DFT results

[r2SCAN+rVV10] a 4-atom Zn cluster on bare GaN(10-10), lowest form found, unreacted with the surface (remark: this method missed its lab check): energy released per atom when isolated adatoms aggregate into the cluster (positive if exothermic) = 0.15 eV, dissociation energy for loss of one atom as an isolated adatom = 0.46 eV, E/atom above the bulk metal = 0.34 eV, Eb/n relative to isolated gas-phase atoms (positive = bound) = 1.35 eV, fragmentation energy, N → 2 + 2 atoms, both fragments adsorbed = 0.69 eV
[HSE06 on r2SCAN geometries] a-InGaZnO (In:Ga:Zn = 5:1:6), O atom (bonded to 3 In; 2.80 Å from the defect) at an O vacancy with one H 3.7 Å away (charge -1; as H on metal; the missing O was bonded to 2 In and 2 Zn; the metals nearest to the vacant site are Zn at 1.8 Å, In at 2.0 Å, Zn at 2.3 Å, In at 2.7 Å and In at 3.4 Å) (remark: such values missed their lab check; a learned potential made the glass; it may ionize in a larger cell; metals trap two of the electrons, and in HSE06 such forms are almost never as stable as charge +1): ¹⁷O C_Q = 4.65 MHz
[optB88-vdW//rev-vdW-DF2] elementary step Zr(CH3)2(ads) + H(ads) → Zr(CH3)(ads) + CH4(ads) on D023-ZrAl3(110) (Al termination) (remark: the same calculation in rev-vdW-DF2 missed its lab check; the saddle is only one stage's, and another may be higher; DFT didn't follow the whole path): reaction barrier referenced to the separately adsorbed reactants = 0.90 eV
[transition-state theory on PBE0-D3(BJ) on r2SCAN+rVV10 geometries] a-SiOₓ (x = 1.5, Si44O66 model), one NH3 molecule (remark: not checked against measurements; the glass is a bond-switching model; for the intact gas, which may also react with the glass; uncertain by an order of magnitude or more; a real film may be far more permeable; in some cells a lower path may be missing, or the gas only turns or shifts at the saddle, or one of the path's saddles is unconfirmed, so the barrier may be too low): dilute-gas permeability at 200 °C (log10 of the value in mol/(m s Pa), median of 5 cells) = -24.9, dilute-gas permeability at 400 °C (log10 of the value in mol/(m s Pa), median of 5 cells) = -22.2, dilute-gas permeability at 900 °C (log10 of the value in mol/(m s Pa), median of 5 cells) = -18.9
[PBEsol] diffusion of the Al vacancy along the coincidence interface of Al-terminated θ-CuAl2(001) with Ta-terminated WC-type TaN(0001), surface cell ratio 3:15, misorientation 15°, ε1 = 0.1% and ε2 = -3.7% in TaN (remark: the same calculation in r2SCAN missed its lab check; an idealized interface): migration energy barrier in the [010] direction = 1.03 eV, migration energy barrier in the [-100] direction = 1.03 eV, lowest-direction migration energy relative to bulk = 0.51 eV, migration barrier in the easiest direction minus the bulk's, plus the segregation energy = -0.41 eV
[HSE06 on r2SCAN geometries] a-InGaZnO (In:Ga:Zn = 2:1:3), O atom (bonded to 3 In and 1 Ga; 2.75 Å from the defect) at interstitial H (charge -1; as a hydroxyl; nearest metals Ga at 2.3 Å, In at 2.7 Å, Zn at 2.7 Å, In at 2.9 Å and In at 3.0 Å) (remark: such values missed their lab check; a learned potential made the glass; the structure isn't a minimum in HSE06; it may ionize in a larger cell; metals trap two of the electrons, and in HSE06 such forms are almost never as stable as charge +1): ¹⁷O C_Q = 1.74 MHz
[PBEsol on r2SCAN+rVV10 geometries] a shorted capacitor of wurtzite Al0.67Sc0.33N (0001) between Mo(110) electrodes, 8 cation planes thick, ordered alloy with zigzag chains of the rarer cation, bcc Mo strained to fit the film, abrupt single-domain model, with 1/3 N removed and 1/3 O added for each outermost cation at its top interface, polarized toward the top interface (remark: not checked against measurements): top-interface n-type SBH change from its stoichiometric value = -0.52 eV
[r2SCAN] m-hafnium dioxide, N-vacancy pair (N(O)–V(O)), at O sites with 3 Hf neighbors (average 2.08 Å) and 3 Hf neighbors (average 2.08 Å), spin moment 0 μB in the +3 charge state and 1 μB in the +2 charge state, with the +2 charge state in a metastable structure (remark: one charge is never the lowest (negative U); such values missed their lab check): E_rel (q = +3, from the q = +2 geometry) = 1.16 eV, Huang–Rhys S of the final charge state +3 after a vertical transition at the geometry of charge state +2 = 40, effective mode energy in charge state +3, one-dimensional +3/+2 configuration coordinate = 24 meV, E_rel (q = +2, from the q = +3 geometry) = 1.10 eV, Huang–Rhys S of the final charge state +2 after a vertical transition at the geometry of charge state +3 = 37, effective mode energy in charge state +2, one-dimensional +3/+2 configuration coordinate = 24 meV